First-principles data

Ge2S3SeSn2 (Cm, monoclinic); PET-OMat-S (machine-learned potential); min. optical phonon freq. at Γ (imag. as negative) 57.81 cm^-1
Ba2I2MgS2 (I4/mmm, tetragonal); DFT-PBEsol; min. optical phonon freq. at Γ (imag. as negative) 52.05 cm^-1; orientationally averaged electronic relative permittivity εr,∞ 4.973; zero-frequency electronic refractive index (directional average) 2.230; Δn (ne − no) 0.026